Calculated properties

Compound	Symmetry	Method	Result
Ac2GeAt2	R-3m	r2SCAN+rVV10	electron effective mass in the ab plane 0.32 mₑ
Ac(CN2)Br	P21/m	r2SCAN	me* at 12° from a 0.64 mₑ; conduction-band effective mass at 12° from the normal to the (001) plane 1.9 mₑ; me*[010] 5.6 mₑ
SrPbGeO4	P212121	r2SCAN	me* along a 0.85 mₑ; electron effective mass along c 1.6 mₑ; me*[010] 2.5 mₑ
MnIn2HfO6	R3	r2SCAN+U	electron effective mass in the ab plane 0.33 mₑ; electron effective mass along c 0.35 mₑ
K2ThBr2Cl4	I4/mmm	r2SCAN+rVV10	electron effective mass in the ab plane 9.1 mₑ; electron effective mass along c 8.9 mₑ
SiH2Se	Pnna	r2SCAN+rVV10	me* along a 0.45 mₑ; me*[010] 1.1 mₑ; electron effective mass along c 1.1 mₑ
KScP2S6	Fdd2	r2SCAN+rVV10	electron effective mass along c 5.3 mₑ; me*[010] 6.0 mₑ; me* along a 6.3 mₑ
CsTlCl3	I4/m	r2SCAN+rVV10	electron effective mass in the ab plane 0.46 mₑ; electron effective mass along c 0.37 mₑ
KAg2NbSe4	Ama2	r2SCAN+rVV10	me* along a 0.82 mₑ; electron effective mass along c 1.7 mₑ; me*[010] 9.4 mₑ
CsAuSnSe3	C2/m	r2SCAN+rVV10	me*[010] 0.24 mₑ; me* at 3° from a 0.52 mₑ; conduction-band effective mass at 3° from the normal to the (001) plane 2.5 mₑ
C3H7O2N	P-1	r2SCAN+rVV10	electron effective mass me* at 21° to [1−10] 2.3 mₑ; electron effective mass me* at 18° to [110] 3.1 mₑ; electron effective mass me* at 16° from c 7.9 mₑ
BaBe2VF8	R-3	r2SCAN+U	electron effective mass in the ab plane 0.58 mₑ; electron effective mass along c 0.54 mₑ
K2Mo2O5(SeO3)2	Pnma	r2SCAN	me*[010] 3.1 mₑ; electron effective mass along c 7.9 mₑ; me* along a 14 mₑ
ilmenite-type CuVO3	R-3	r2SCAN	electron effective mass in the ab plane 2.0 mₑ; electron effective mass along c 5.7 mₑ
CsBiCrCl6	C2	r2SCAN+U+rVV10	electron effective mass me* at 21° to [101] 4.1 mₑ; me*[010] 6.9 mₑ; electron effective mass me* at 16° to [10−1] 13 mₑ
BaSn2O3	Imma	r2SCAN	me* along a 0.16 mₑ; electron effective mass along c 0.43 mₑ; me*[010] 7.3 mₑ